HSE06 hybrid DFT run on MnPt4Co3Ni in No. 44 (remark: doubtful: it includes the strain energy of another functional's geometry) finished: enthalpy of mixing ΔH_mix from the I4/mmm end members MnPt4Ni4 and MnPt4Co4 = 6.202 meV atom⁻¹
HSE06 hybrid DFT run on MnPt4Co2Ni2 in No. 71 (remark: doubtful: it includes the strain energy of another functional's geometry) finished: enthalpy of mixing ΔH_mix from the I4/mmm end members MnPt4Ni4 and MnPt4Co4 = -25.26 meV atom⁻¹